{"formula": "LiAlSn₂Sb₄", "sg": "I-4", "case": "external pressure of 3 GPa", "xc": "PBE", "cell volume per atom [Å³ per atom]": 30.8}
{"formula": "bismuth telluride (Bi₂Te₃)", "sg": "R-3m", "case": "biaxially strained by -1% in the (0001) plane", "xc": "PBE+D3(BJ)", "strain-induced change in total energy [meV atom⁻¹]": 1.489, "mean biaxial stress (tension positive) [GPa]": -0.659}
{"formula": "Ir₃MnN", "sg": "Pm-3m", "case": "same cell size and shape as Ir₃CdN", "xc": "PBE", "net spin moment [Bohr magnetons per atom]": 0.97}
{"formula": "Zr₂Nb₃N₅", "sg": "R-3m", "xc": "revPBE", "remark": "doubtful", "density of electronic states g(E) within roughly 0.2 eV on either side of the Fermi level [states/eV per atom]": 0.466}